Calculated properties

PBE0@PBE run on Sn₃S₂Se₄ (space group C2/m), +1.5% biaxial strain in the (100) plane, other dimensions held finished: calculated smallest direct gap = 1.950 eV
PBE run on InAlSb2 (space group R3m), -1% uniaxial strain along [0001] (remark: doubtful: the gap is so narrow that the bands may be inverted) finished: hole mass (harmonic mean over directions) = 0.052 m_e
GW (G0W0@PBEsol) run on Al₃AsSb₂ (space group Imm2) finished: calculated smallest direct gap = 1.688 eV
MACE-MPA-0 (machine-learned potential) run on Pt₇Rh (space group P4/mmm) finished: formation energy = 0.0 eV per atom
PBEsol run on Pb₂FeNbO₆ (space group P4/mmm) finished: formation energy = -1.8 eV per atom
PBE+D3(BJ) run on Cd₂HgS₂Se (space group P3m1) finished: volume = 26 Å³ per atom
LDA run on NiCo5Pd2 (space group P3m1), -1.5% biaxial strain in the (0001) plane finished: density of states within about 0.2 eV of the Fermi level = 0.988 states/eV per atom, spin polarisation near the Fermi level = -49.37 %, largest spin moment on one atom = 1.659 μB, energy relative to the unstrained cell = 8.493 meV/atom, mean in-plane stress, positive in tension = -8.183 GPa
LAK run on Sn3Ge5 (space group Cm) finished: volume = 29 Å³ per atom
PBE+D3(BJ) run on CdBr2, sheet finished: electron affinity = 3.9 eV
LDA run on H4MgZnO4 (space group C2/m), +0.75% uniaxial strain along [010] finished: calculated smallest direct gap = 3.731 eV
PBEsol run on ordered K₁.₅Na₀.₅TeO₃ (space group P3̄), -2.4% biaxial strain in the (0001) plane finished: lattice constant a = 5.951 Å, lattice constant c = 6.764 Å, density = 3.935 g/cm³, mean distance to the nearest neighbour = 2.119 Å, shortest distance from Te to its first shell of neighbours = 1.867 Å, longest distance from Te to its first shell of neighbours = 1.867 Å
TPSS run on GeCrTe₃, nanosheet, +3.6% biaxial strain in its plane finished: mean electron effective mass = 0.61 electron masses
rigid-ion Morse (force field) run on ordered Mg₀.₅Zn₀.₅O (space group P3̄m1), +1.2% uniaxial strain along [11-20] finished: volume = 9 Å³ per atom
LDA run on TiMg (space group Pm3̄m) finished: density of states within about 0.2 eV of the Fermi level = 0.814 states/eV per atom, mean Fermi velocity = 2.166 10⁵ m/s, energy relative to the CuPt type structure = 92.03 meV/atom
MACE-MPA-0 (machine-learned potential) run on LiCrTiO4 (space group Imma) finished: volume = 11 Å³ per atom
r²SCAN run on Hf₂VC₃ (space group P2/m) finished: volume = 11 Å³ per atom